Computed values

Mn2Sc2Se5 in Cm, No. 8 was studied in r²SCAN+rVV10, where its maximum atomic magnetic moment μ_max equals 4.37 μB, its μ0M equals 0.00 T and its energy by which FM order is favored over the best competing order equals -139 meV per magnetic atom.